Computed values

At the DFT-r2SCAN level, orthorhombic RuNbB [Pmma, no. 51] shows a formation enthalpy of -0.6 eV/atom.
According to PBE0, BaDy2O4 [Pnma] (remark: 4f levels left out) has a calculated band gap of 5.5 eV.